{"compound": "Ca2Pt6B", "space_group": "Fm-3m", "method": "r2SCAN", "net magnetic moment μ [μ_B/atom]": 0.00}
{"compound": "tetragonal copper beryllium sulfide (Cu3BeS4)", "space_group": "I-42m", "method": "r2SCAN", "net magnetic moment μ [μ_B/atom]": 0.00}
{"compound": "tetragonal intermetallic NiRhSn4", "space_group": "P4/mmm", "method": "r2SCAN", "net magnetic moment μ [μ_B/atom]": 0.00}
{"compound": "orthorhombic cadmium phosphide (Cd7P10)", "space_group": "Fdd2", "method": "r2SCAN", "net magnetic moment μ [μ_B/atom]": 0.00}
{"compound": "orthorhombic CaLaGa3OS6", "space_group": "Cmm2", "method": "r2SCAN", "net magnetic moment μ [μ_B/atom]": 0.00}
{"compound": "triclinic intermetallic Fe15Pt40In", "space_group": "P1", "method": "r2SCAN", "net magnetic moment μ [μ_B/atom]": 1.14}
{"compound": "orthorhombic intermetallic YCuSn2", "space_group": "Cmcm", "method": "r2SCAN", "net magnetic moment μ [μ_B/atom]": 0.00}
{"compound": "tetragonal Cu24Sn3RuW4S32", "space_group": "I-42m", "method": "r2SCAN", "net magnetic moment μ [μ_B/atom]": 0.00}
{"compound": "LaRu3B2", "space_group": "P6/mmm", "method": "PBEsol", "net magnetic moment μ [μ_B/atom]": 0.00}
{"compound": "LiLa3Ge3", "space_group": "C2/m", "method": "r2SCAN", "net magnetic moment μ [μ_B/atom]": 0.00}
{"compound": "hexagonal magnesium cobalt phosphide (MgCo6P4)", "space_group": "P-6m2", "method": "r2SCAN", "remark": "the magnetic order is undecided", "net magnetic moment μ [μ_B/atom]": 0.18}
{"compound": "tetragonal zirconium monotelluride (ZrTe)", "space_group": "P4/nmm", "method": "r2SCAN", "net magnetic moment μ [μ_B/atom]": 0.00}